HSE06 on r2SCAN geometries gives an O atom (bonded to 4 In; 2.95 Å from the defect) at an O vacancy holding one H (charge +1; as H on metal; the missing O was bonded to 2 In and 1 Zn; nearest metals Zn at 1.9 Å, In at 2.2 Å, In at 2.5 Å, Zn at 3.2 Å and In at 3.2 Å) in indium zinc oxide (amorphous, 5 In per 1 Zn) (remark: such values missed their lab check; a learned potential made the glass) a ¹⁷O C_Q of 3.59 MHz.
LAK on r2SCAN geometries predicts that an O atom (bonded to 2 Ga and 1 Zn at 1.85 to 1.97 Å) in gallium zinc oxide (amorphous, 1 Ga per 2 Zn) (melt-quench model no. 6, without defects) (remark: such values missed their lab check; a learned potential made the glass) has a ¹⁷O C_Q of 4.52 MHz.
HSE06 on r2SCAN geometries predicts that an O atom (neighbours Ga at 1.81 Å (which has 4 O), In at 2.07 Å (5 O), In at 2.13 Å (6 O); 3.73 Å from the defect) at an O vacancy (charge 0; the missing O was bonded to 2 In, 1 Ga and 1 Zn; nearest metals Ga at 1.5 Å, In at 2.1 Å, In at 2.6 Å, Zn at 2.9 Å and Zn at 3.0 Å) in amorphous In-Ga-Zn-O (In:Ga:Zn = 3:2:1) (remark: such values missed their lab check; a learned potential made the glass) has a ¹⁷O C_Q of 5.65 MHz and a η (EFG) of 0.43.
r2SCAN with semicore states gives an O atom (bonded to 1 In and 3 Zn at 1.90 to 2.26 Å) in amorphous In-Zn oxide (In:Zn = 1:2) (defect-free, quenched sample 6) (remark: such values missed their lab check; a learned potential made the glass) a ¹⁷O C_Q of -2.13 MHz.
HSE06 on r2SCAN geometries gives an O atom (bonded to 1 In, 1 Ga and 1 Zn; 3.11 Å from the defect) at an O vacancy holding one H (charge +1; as H on metal; the missing O was bonded to 2 In, 1 Ga and 1 Zn; nearest metals Ga at 2.1 Å, In at 2.2 Å, Zn at 2.3 Å, In at 2.9 Å and Ga at 3.5 Å) in amorphous In-Ga-Zn oxide (In:Ga:Zn = 2:3:1) (remark: such values missed their lab check; a learned potential made the glass) a ¹⁷O C_Q of 4.88 MHz.
LAK on r2SCAN geometries predicts that an O atom (bonded to 2 In and 1 Ga at 1.96 to 2.13 Å) in indium gallium oxide (amorphous, 3 In per 1 Ga) (melt-quench model no. 8, without defects) (remark: such values missed their lab check; a learned potential made the glass) has a ¹⁷O C_Q of 4.52 MHz.
HSE06 on r2SCAN geometries predicts that an O atom (bonded to 2 In and 1 Ga; 2.44 Å from the defect) at interstitial H (charge +1; as a hydroxyl; nearest metals Zn at 2.4 Å, In at 2.6 Å, In at 2.7 Å, In at 2.8 Å and In at 3.4 Å) in amorphous In-Ga-Zn-O (In:Ga:Zn = 3:1:1) (remark: such values missed their lab check; a learned potential made the glass) has a ¹⁷O C_Q of 5.65 MHz.
r2SCAN gives an O atom (bonded to 3 In; 3.62 Å from the defect) at interstitial H (charge +1; as a hydroxyl; nearest metals In at 2.5 Å, In at 2.6 Å, Ga at 2.6 Å, Zn at 2.7 Å and In at 2.7 Å) in amorphous In-Ga-Zn-O (In:Ga:Zn = 2:1:3) (remark: such values missed their lab check; a learned potential made the glass) a ¹⁷O C_Q of 5.36 MHz and a η (EFG) of 0.60.